Computed values

r2SCAN gives Sr7H12Br2 in #174 a D_calc of 3.72 g/cm^3, a decomposition energy ΔEd (compound minus competing phases) of -7 meV atom⁻¹ and a cohesive energy of the solid of 3.00 eV atom⁻¹.

r2SCAN predicts that Lu5YNiCu3 in #99 has a D_calc of 9.53 g/cm^3, a cohesive energy of the solid of 4.44 eV atom⁻¹ and a density of states at the Fermi energy of 0.737 per eV per atom.

r2SCAN gives MoCoB4 in #51 a D_calc of 6.38 g/cm^3, a cohesive energy of the solid of 6.00 eV atom⁻¹ and a density of states at the Fermi energy of 0.268 per eV per atom.

r2SCAN predicts that IrZn in #187 has a D_calc of 15.46 g/cm^3, a decomposition energy ΔEd (compound minus competing phases) of 20 meV atom⁻¹, a cohesive energy of the solid of 4.52 eV atom⁻¹ and a density of states at the Fermi energy of 0.37 per eV per atom.

r2SCAN predicts that AcPt in #62 has a D_calc of 12.59 g/cm^3, a decomposition energy ΔEd (compound minus competing phases) of 38 meV atom⁻¹, a cohesive energy of the solid of 5.84 eV atom⁻¹ and a density of states at the Fermi energy of 0.51 per eV per atom.

r2SCAN+rVV10 predicts that MgTeCl6 in #148 has a D_calc of 2.86 g/cm^3, a decomposition energy ΔEd (compound minus competing phases) of 3 meV atom⁻¹ and a cohesive energy of the solid of 2.86 eV atom⁻¹.

r2SCAN gives Ca5N in #164 a D_calc of 1.83 g/cm^3, a decomposition energy ΔEd (compound minus competing phases) of 50 meV atom⁻¹, a cohesive energy of the solid of 2.93 eV atom⁻¹ and a density of states at the Fermi energy of 0.68 per eV per atom.

r2SCAN predicts that CrNiB2 in #38 has a D_calc of 6.77 g/cm^3, a cohesive energy of the solid of 5.42 eV atom⁻¹ and a density of states at the Fermi energy of 0.344 per eV per atom.

r2SCAN gives SbBO3 in #14 a D_calc of 4.17 g/cm^3, a decomposition energy ΔEd (compound minus competing phases) of 53 meV atom⁻¹ and a cohesive energy of the solid of 5.39 eV atom⁻¹.

r2SCAN+rVV10 predicts that CrVO4-type InPO4 in Cmcm has a D_calc of 4.85 g/cm^3, a decomposition energy ΔEd (compound minus competing phases) of -69 meV atom⁻¹ and a cohesive energy of the solid of 5.23 eV atom⁻¹. Experiment gives it a density of 4.91 g/cm³ (orthorhombic, calculated from lattice parameters).

r2SCAN gives Y3Ir in #62 a D_calc of 7.01 g/cm^3, a decomposition energy ΔEd (compound minus competing phases) of 2 meV atom⁻¹, a cohesive energy of the solid of 5.47 eV atom⁻¹ and a density of states at the Fermi energy of 0.97 per eV per atom.

r2SCAN gives Ni2BeSi in P4/mmm a D_calc of 6.53 g/cm^3, a cohesive energy of the solid of 4.88 eV atom⁻¹ and a density of states at the Fermi energy of 0.408 per eV per atom.

r2SCAN+rVV10 predicts that Lu2OsCF2 in #71 has a D_calc of 11.67 g/cm^3, a decomposition energy ΔEd (compound minus competing phases) of 69 meV atom⁻¹, a cohesive energy of the solid of 6.74 eV atom⁻¹ and a density of states at the Fermi energy of 0.25 per eV per atom.

r2SCAN gives dicesium disulfide in #71 a D_calc of 3.18 g/cm^3, a decomposition energy ΔEd (compound minus competing phases) of -53 meV atom⁻¹ and a cohesive energy of the solid of 2.95 eV atom⁻¹. Experiment gives Cs2S2 (Immm) a density of 3.83 g/cm³.

r2SCAN+rVV10 predicts that Cs4PtH4 in Pmmm has a D_calc of 3.07 g/cm^3 and a cohesive energy of the solid of 2.41 eV atom⁻¹.

r2SCAN+rVV10 gives sodium hexafluorophosphate in #1 a D_calc of 2.36 g/cm^3 and a cohesive energy of the solid of 4.22 eV atom⁻¹. In the lab, NaPF6 (cubic, Fm-3m) shows a density of 2.505 g/cm³.

r2SCAN gives Y2SI in #166 a D_calc of 5.38 g/cm^3, a decomposition energy ΔEd (compound minus competing phases) of 185 meV atom⁻¹, a cohesive energy of the solid of 4.65 eV atom⁻¹ and a density of states at the Fermi energy of 0.78 per eV per atom.

PBEsol gives U3Fe3Sb4 in #220 a D_calc of 11.88 g/cm^3 and a density of states at the Fermi energy of 0.42 per eV per atom.

r2SCAN predicts that LaTiN2 in #129 has a D_calc of 6.21 g/cm^3, a decomposition energy ΔEd (compound minus competing phases) of 50 meV atom⁻¹, a cohesive energy of the solid of 6.23 eV atom⁻¹ and a density of states at the Fermi energy of 0.33 per eV per atom.

r2SCAN gives ScZn2 in P6/mmm a D_calc of 5.69 g/cm^3, a decomposition energy ΔEd (compound minus competing phases) of -32 meV atom⁻¹, a cohesive energy of the solid of 2.73 eV atom⁻¹ and a density of states at the Fermi energy of 0.55 per eV per atom.

r2SCAN+rVV10 predicts that potassium tetrafluoroborate in #63 has a D_calc of 2.31 g/cm^3, a decomposition energy ΔEd (compound minus competing phases) of 33 meV atom⁻¹ and a cohesive energy of the solid of 5.05 eV atom⁻¹. Measurements on KBF4 (Pnma) find a density of 2.56 g/cm³.

r2SCAN gives Li2YCu2Si2 in #186 a D_calc of 4.36 g/cm^3, a decomposition energy ΔEd (compound minus competing phases) of 30 meV atom⁻¹, a cohesive energy of the solid of 3.94 eV atom⁻¹ and a density of states at the Fermi energy of 0.27 per eV per atom.

r2SCAN predicts that CsIr2P2 in #139 has a D_calc of 8.55 g/cm^3, a decomposition energy ΔEd (compound minus competing phases) of -123 meV atom⁻¹, a cohesive energy of the solid of 5.11 eV atom⁻¹ and a density of states at the Fermi energy of 0.22 per eV per atom.

r2SCAN+rVV10 predicts that Sr2AgPI2 in P63/mmc has a D_calc of 4.77 g/cm^3 and a cohesive energy of the solid of 3.64 eV atom⁻¹.

r2SCAN gives CsY3Zn4Te2 in #187 a D_calc of 5.50 g/cm^3, a decomposition energy ΔEd (compound minus competing phases) of 31 meV atom⁻¹, a cohesive energy of the solid of 3.26 eV atom⁻¹ and a density of states at the Fermi energy of 0.32 per eV per atom.

r2SCAN+rVV10 gives NaIO3·H2O in #1 a D_calc of 3.74 g/cm^3, a decomposition energy ΔEd (compound minus competing phases) of 38 meV atom⁻¹ and a cohesive energy of the solid of 3.33 eV atom⁻¹.

r2SCAN predicts that TmTl9 in Cmmm has a D_calc of 11.67 g/cm^3 and a density of states at the Fermi energy of 0.485 per eV per atom.

r2SCAN+D4 predicts that GeWO4 in #59 has a D_calc of 5.39 g/cm^3 and a decomposition energy ΔEd (compound minus competing phases) of 155 meV atom⁻¹.

r2SCAN predicts that Ca2CuN2 in #139 has a D_calc of 3.70 g/cm^3, a decomposition energy ΔEd (compound minus competing phases) of 29 meV atom⁻¹, a cohesive energy of the solid of 4.23 eV atom⁻¹ and a density of states at the Fermi energy of 0.52 per eV per atom.

r2SCAN predicts that Rb2LiAsO4 in #36 has a D_calc of 3.93 g/cm^3, a decomposition energy ΔEd (compound minus competing phases) of -8 meV atom⁻¹ and a cohesive energy of the solid of 4.11 eV atom⁻¹.

r2SCAN+D4 predicts that Ge4Te3I2 in #164 has a D_calc of 5.79 g/cm^3.

r2SCAN+rVV10 gives CaGa3 in #63 a D_calc of 5.05 g/cm^3, a decomposition energy ΔEd (compound minus competing phases) of 1 meV atom⁻¹, a cohesive energy of the solid of 3.32 eV atom⁻¹ and a density of states at the Fermi energy of 0.25 per eV per atom.